{"compound": "CuHg2InSe4", "space_group": "I-42m", "system": "temperature: 300, grain: 20", "method": "r2SCAN+rVV10", "remark": "without scattering by electrons", "largest principal value of the r2SCAN BTE lattice thermal conductivity tensor at 300 K [W/mK]": 1.17, "lattice contribution to the thermal conductivity at 300 K (directional average, single isotope per element, r2SCAN + BTE) [W/mK]": 1.03, "BTE-calculated LTC along the a axis at 300 K using r2SCAN [W/mK]": 1.17, "r2SCAN lattice thermal conductivity κ_L in the b direction at 300 K from the phonon Boltzmann equation [W/mK]": 1.17, "c-axis lattice thermal conductivity at 300 K from the Boltzmann transport equation with r2SCAN [W/mK]": 0.74}
{"compound": "TmOF", "space_group": "P21/c", "method": "DFT-r2SCAN", "largest principal value of the r2SCAN BTE lattice thermal conductivity tensor at 300 K [W/mK]": 10.21}
{"compound": "MgHgZn2Se4", "space_group": "I-4", "system": "temperature: 300", "method": "DFT-r2SCAN", "largest principal value of the r2SCAN BTE lattice thermal conductivity tensor at 300 K [W/mK]": 2.42, "lattice contribution to the thermal conductivity at 300 K (directional average, single isotope per element, r2SCAN + BTE) [W/mK]": 2.38, "Γ_4ph/Γ_total of heat-carrying phonons at 300 K (r2SCAN, BTE) [%]": 27.0, "Λ_50 at 300 K (phonon BTE, r2SCAN) [nm]": 57.3, "BTE-calculated LTC along the a axis at 300 K using r2SCAN [W/mK]": 2.42, "r2SCAN lattice thermal conductivity κ_L in the b direction at 300 K from the phonon Boltzmann equation [W/mK]": 2.42}
{"compound": "Ba3SbBO3", "space_group": "P63/mmc", "method": "r2SCAN+rVV10", "largest principal value of the r2SCAN BTE lattice thermal conductivity tensor at 300 K [W/mK]": 2.17}
{"compound": "Mg3ZnS4", "space_group": "Pmn21", "system": "temperature: 300", "method": "DFT-r2SCAN", "largest principal value of the r2SCAN BTE lattice thermal conductivity tensor at 300 K [W/mK]": 14.75, "lattice contribution to the thermal conductivity at 300 K (directional average, single isotope per element, r2SCAN + BTE) [W/mK]": 14.71, "four-phonon contribution to the total scattering rate of heat-carrying phonons at 300 K (r2SCAN) [%]": 9.2, "Λ_50 at 300 K (phonon BTE, r2SCAN) [nm]": 96.1, "BTE-calculated LTC along the a axis at 300 K using r2SCAN [W/mK]": 14.73, "r2SCAN lattice thermal conductivity κ_L in the b direction at 300 K from the phonon Boltzmann equation [W/mK]": 12.61}
{"compound": "CdGeN2", "space_group": "Pna21", "method": "DFT-r2SCAN", "largest principal value of the r2SCAN BTE lattice thermal conductivity tensor at 300 K [W/mK]": 27.50}
{"compound": "monoclinic Ga2S3", "space_group": "Cc", "method": "DFT-r2SCAN", "largest principal value of the r2SCAN BTE lattice thermal conductivity tensor at 300 K [W/mK]": 10.76}
{"compound": "CeHf3O8", "space_group": "P-1", "method": "DFT-r2SCAN", "largest principal value of the r2SCAN BTE lattice thermal conductivity tensor at 300 K [W/mK]": 3.74}
{"compound": "Hf3SnO8", "space_group": "P-1", "system": "temperature: 300", "method": "DFT-r2SCAN", "largest principal value of the r2SCAN BTE lattice thermal conductivity tensor at 300 K [W/mK]": 6.87, "lattice contribution to the thermal conductivity at 300 K (directional average, single isotope per element, r2SCAN + BTE) [W/mK]": 5.94, "Γ_4ph/Γ_total of heat-carrying phonons at 300 K (r2SCAN, BTE) [%]": 4.0, "Λ_50 at 300 K (phonon BTE, r2SCAN) [nm]": 39.9, "BTE-calculated LTC along the a axis at 300 K using r2SCAN [W/mK]": 5.77, "r2SCAN lattice thermal conductivity κ_L in the b direction at 300 K from the phonon Boltzmann equation [W/mK]": 6.77}
{"compound": "ZnBeO2", "space_group": "I-42d", "method": "DFT-r2SCAN", "largest principal value of the r2SCAN BTE lattice thermal conductivity tensor at 300 K [W/mK]": 28.08}
{"compound": "Ag2CdGeTe4", "space_group": "I-42m", "system": "temperature: 300", "method": "DFT-r2SCAN", "remark": "without scattering by electrons", "largest principal value of the r2SCAN BTE lattice thermal conductivity tensor at 300 K [W/mK]": 1.15, "lattice contribution to the thermal conductivity at 300 K (directional average, single isotope per element, r2SCAN + BTE) [W/mK]": 1.09, "BTE-calculated LTC along the a axis at 300 K using r2SCAN [W/mK]": 1.15, "r2SCAN lattice thermal conductivity κ_L in the b direction at 300 K from the phonon Boltzmann equation [W/mK]": 1.15, "c-axis lattice thermal conductivity at 300 K from the Boltzmann transport equation with r2SCAN [W/mK]": 0.95}
{"compound": "Al2CS", "space_group": "I-42d", "method": "DFT-r2SCAN", "largest principal value of the r2SCAN BTE lattice thermal conductivity tensor at 300 K [W/mK]": 69.46}
{"compound": "MgBe2As2", "space_group": "P-3m1", "method": "DFT-r2SCAN", "largest principal value of the r2SCAN BTE lattice thermal conductivity tensor at 300 K [W/mK]": 13.44, "κ_L(isotopically pure)/κ_L(natural) − 1 (r2SCAN, 300 K) [%]": 1.0}
{"compound": "Ag2ZnSnTeS3", "space_group": "P1", "system": "temperature: 300", "method": "DFT-r2SCAN", "largest principal value of the r2SCAN BTE lattice thermal conductivity tensor at 300 K [W/mK]": 0.72, "lattice contribution to the thermal conductivity at 300 K (directional average, single isotope per element, r2SCAN + BTE) [W/mK]": 0.64, "four-phonon contribution to the total scattering rate of heat-carrying phonons at 300 K (r2SCAN) [%]": 28.5, "Λ_50 at 300 K (phonon BTE, r2SCAN) [nm]": 10.6, "BTE-calculated LTC along the a axis at 300 K using r2SCAN [W/mK]": 0.60, "r2SCAN lattice thermal conductivity κ_L in the b direction at 300 K from the phonon Boltzmann equation [W/mK]": 0.70}
{"compound": "CdInSbTe", "space_group": "Pmn21", "system": "temperature: 300", "method": "r2SCAN+rVV10", "largest principal value of the r2SCAN BTE lattice thermal conductivity tensor at 300 K [W/mK]": 5.31, "lattice contribution to the thermal conductivity at 300 K (directional average, single isotope per element, r2SCAN + BTE) [W/mK]": 4.81, "Γ_4ph/Γ_total of heat-carrying phonons at 300 K (r2SCAN, BTE) [%]": 22.7, "Λ_50 at 300 K (phonon BTE, r2SCAN) [nm]": 163.9, "BTE-calculated LTC along the a axis at 300 K using r2SCAN [W/mK]": 5.31, "r2SCAN lattice thermal conductivity κ_L in the b direction at 300 K from the phonon Boltzmann equation [W/mK]": 4.19}
{"compound": "In2SbP", "space_group": "I-42d", "method": "r2SCAN+rVV10", "largest principal value of the r2SCAN BTE lattice thermal conductivity tensor at 300 K [W/mK]": 13.65}